First-principles data

At the HSE06 hybrid DFT level, Ga₃PtCd₃Ge₂ (space group P-62m) (pressure: 6 GPa) (remark: doubtful) shows an electronic DOS in a window of about ±0.2 eV centered on the Fermi energy of 0.248 states/eV per atom. According to PET-OMAD-S (machine-learned potential), RhTa (space group Pmma) has an incompressibility of 238 GPa.